Task: estimate the the mean of r2SCAN and BEEF-vdW result for O-covered Ir(111) under a strain of +4%.
Answer: E_ads(O) at 1/4 ML -1.99 eV, Δφ(θ = 1/4 ML) 0.01 eV, perpendicular O vibrational frequency at 1/4 ML 416 cm⁻¹ and energy change ΔE for reversing the order of the top two layers beneath an oxygen adlayer 0.00 eV/atom